Computed values

* Sr2ZnSi in Amm2: r2SCAN spectral reflectance R(λ) at 450 nm 39 %, spectral reflectance R(λ) at 550 nm 37 %, spectral reflectance R(λ) at 633 nm 43 %, spectral reflectance R(λ) at 650 nm 44 %